{"formula": "cubic silicon carbide", "sg": "F-43m, cubic", "case": "Ge_Si at the Si core of the 90° Shockley partial dislocation, Burgers vector 1/6⟨112⟩, line along ⟨110⟩, glide plane (111), core structure: glide set, with the double-period reconstruction, one defect per 12.3 Å of line", "xc": "DFT (r2SCAN)", "remark": "this method missed its lab check in Si", "binding energy to the dislocation (positive if they attract, Fermi level 0.52 eV above the valence band) [eV]": 0.30, "binding energy to the dislocation (positive if they attract, Fermi level 1.72 eV above the valence band) [eV]": 0.30}